- dimolybdenum nitride (Pmmn): PBEsol+DMFT largest paramagnetic-state d-shell local moment at long times 0.075 μ_B, maximum equal-time d-shell moment 1.738 μ_B
- MgHfCuZn (F4̄3m), (110) surface, 9.0 Å film: r2SCAN meta-GGA E_surf 1.6 J/m^2
- MnFe₅Ni₆ (P4/mmm), point defect Co_Ni (site 1 of 3), 16.7% Co: DFT (PBEsol) (remark: doubtful: it relaxed to a cell whose proportions differ from the given one's by over 8%) average DOS within approximately ±0.4 eV of the Fermi level 1.091 states/eV per atom, spin polarization ratio near the Fermi energy -3.82 %, M_tot per cell 17.45 μ_B, maximum local spin moment 2.556 μ_B
- Hf₄ZrBN₄ (I4/m): DFT (PBEsol) E_form -1.7 eV per atom
- PdPtIn2 (P4/mmm): HSE06 hybrid DFT computed bandgap energy 0.0 eV
- TaTi₃P₄ (C2): SOGGA average DOS within approximately ±0.4 eV of the Fermi level 0.817 states/eV per atom
- Hf₅ZrB₃N₂ (P1): PET-OMat-S (machine-learned potential) incompressibility 175 GPa
- Co₃AgCu₂ (P3m1), (112̄0) surface, 3.8 Å film: HSE06 hybrid DFT average DOS within approximately ±0.2 eV of the Fermi level 0.249 states/eV per atom